Simulation summary

formula  space group  system  method  remark  result
CsCl-type TiRu(1 1 0)  -  thickness t = 10.9 Å  DFT (PBE)  -  density of states within about 0.2 eV of the Fermi energy 0.694 states/eV per atom
2H-TaS₂  -  2D slab, 5L  optB88-vdW  -  density of states within about 0.2 eV of the Fermi energy 0.763 states/eV per atom
CuAu-type LiBi(1 1 0)  -  thickness t = 7.1 Å  r²SCAN+D3(BJ)  -  density of states within about 0.2 eV of the Fermi energy 0.509 states/eV per atom
rock salt VC(0 0 1)  Fm3̄m  thickness t = 18.5 Å  DFT-LDA  -  density of states within about 0.2 eV of the Fermi energy 0.542 states/eV per atom
Ni₂GeSi  P2₁/m  -  DFT (PBE)  doubtful  density of states within about 0.2 eV of the Fermi energy 0.289 states/eV per atom
CoNiSi₄(112̄0)  R3̄m  thickness t = 7.6 Å  DFT (PBE)  -  density of states within about 0.2 eV of the Fermi energy 0.443 states/eV per atom
Mo2CSi  Pmn21  (100) surface, 4.5 Å film  r2SCAN meta-GGA  -  density of states within about 0.2 eV of the Fermi energy 0.557 states/eV per atom
Nb₅Te₄(0 0 1)  I4/m  thickness t = 3.6 Å  r2SCAN meta-GGA  -  density of states within about 0.2 eV of the Fermi energy 0.517 states/eV per atom
L12 FePd3  Pm-3m  (111) surface, 9.0 Å film  LDA (VWN)  -  density of states within about 0.2 eV of the Fermi energy 0.944 states/eV per atom; spin polarization ratio near the Fermi energy -49.33 %; largest atomic spin magnetic moment 3.283 μB
CuSn4  Ccce  (110) surface, 11.1 Å film  r²SCAN+SOC  -  density of states within about 0.2 eV of the Fermi energy 0.427 states/eV per atom
MoB₂  P6₃/mmc  -  DFT (PBE)  -  density of states within about 0.2 eV of the Fermi energy 0.209 states/eV per atom
RuCoAl₂(1 1 0)  P4/mmm  thickness t = 10.3 Å  DFT (PBEsol)  -  density of states within about 0.2 eV of the Fermi energy 0.864 states/eV per atom
ReRu₃  P6₃/mmc  -  RPBE  -  density of states within about 0.2 eV of the Fermi energy 0.719 states/eV per atom
TiSe  P6₃/mmc  -  r2SCAN meta-GGA  -  density of states within about 0.2 eV of the Fermi energy 0.540 states/eV per atom
TaNb₂C₃  P3̄m1  -  rVV10  -  density of states within about 0.2 eV of the Fermi energy 0.344 states/eV per atom
rock-salt HfN  Fm-3m  (110) surface, 11.3 Å film  DFT (PBE)  -  density of states within about 0.2 eV of the Fermi energy 0.454 states/eV per atom